| crystal | space group | functional | field gradient Vzz (Ir) [×10²¹ V/m²] | field gradient's asymmetry (Ir) |
|---|---|---|---|---|
| La3IrPt2Ga3 | P-62m | r2SCAN | -20.8 | 0.00 |